Computed values

With DFT (PBEsol), we obtain for PtNi8 (I4/mmm) a density of electronic states g(E) within roughly 0.2 eV on either side of the Fermi level of 1.661 states/eV per atom, a spin polarization near the Fermi level of -74.65 % and a highest spin magnetic moment among all atomic sites of 0.661 μB.
With PET-OMAD-S (machine-learned potential), we obtain for Cs2Te5 (C2/m) a formation energy per atom of -0.6 eV/atom.
With DFT-LDA, we obtain for C5H3I2N (Fmm2) a calculated Eg (direct) of 3.049 eV.
Calculations on Cu4MnSi2S7 (C2) with DFT-LDA yield a magnetic moment of 0.4 μ_B/atom.
With DFT (PBEsol), we obtain for BeZn3TeS3 (Amm2) a calculated bandgap energy of 1.4 eV.
Calculations on ordered Cd0.8Hg0.2O (C2/m) ((001) plane strained biaxially by +2.4%) with r2SCAN meta-GGA (remark: doubtful: the average over energy may be far from the value at the Fermi level itself, and can even change the other way) yield a density of electronic states g(E) within roughly 0.2 eV on either side of the Fermi level of 0.185 states/eV per atom.
Calculations on La2Li3AlPb4 (P-4m2) with PBEsol+D3 (remark: doubtful: it includes the strain energy of another functional's geometry) yield a formation energy per atom of -0.5 eV/atom.
Calculations on CuAlO2 (R3m) with DFT (PBEsol) yield a R(589 nm) of 10.73 %, an index of refraction at 589 nm of 1.477, a k at 589 nm of 0.695, an index of refraction at 193 nm of 1.850 and a k at 193 nm of 0.356.